Simulation summary

## monoclinic In2Sb2SeTe5 (Cm, #8), on the lattice of Bi2Sb2SeTe5
PBE+D3(BJ) results
average distance from each atom to its closest neighbor: 2.937 Å
avg. NN distance at the In site (6 neighbors): 3.042 Å

## Pb2SeTe, ultrathin sheet
rev-vdW-DF2 results
average distance from each atom to its closest neighbor: 2.969 Å
thickness t measured between outermost atomic centres: 9.498 Å
cell length a: 4.478 Å
lattice constant b: 4.548 Å
Pb-site bond distance averaged over the first neighbor shell: 2.994 Å